hexagonal Hf2S [P63/mmc], neutral sulfur monovacancy (V_S), 24-atom supercell by DFT (PBE) => electronic DOS in a window of about ±0.4 eV centered on the Fermi energy 0.478 states/eV per atom
monoclinic Al6HfNb(010) slab [C2/m], 5.8 Å thin film by r2SCAN meta-GGA (remark: doubtful: it includes the strain energy of another functional's geometry) => specific surface energy 2.05 J/m^2
BaSr2CdFe2O6 [Cm] by r2SCAN meta-GGA (remark: doubtful: it includes the strain energy of another functional's geometry) => mixing enthalpy with respect to C2/m Sr3CdFe2O6 and C2/m Ba3CdFe2O6 11.20 meV atom⁻¹
Al3In3SbAs4P [Cm] by BLYP => hole eff. mass (directional harmonic avg.) 0.180 m_e
orthorhombic ordered Sn0.5Ge0.5(001) slab [Pmma], 12.3 Å film with H-terminated surfaces by r2SCAN+SOC (remark: doubtful: the gap is so narrow that the bands may be crossed or inverted) => computed Eg (direct) 0.070 eV
AlP, (110) film, about 8 Å thick, with N for the outermost P by r2SCAN+D4 => VBM depth below vacuum 5.13 eV
Li6FeNiN4 [I222] by DFT-LDA => lattice constant a 4.647 angstrom, b-axis lattice constant 4.683 angstrom, unit-cell parameter c 9.255 angstrom
HfZrO4 [I-4m2], (100) surface, 6.0 Å film by optB88-vdW (remark: doubtful: it includes the strain energy of another functional's geometry) => specific surface energy 1.21 J/m^2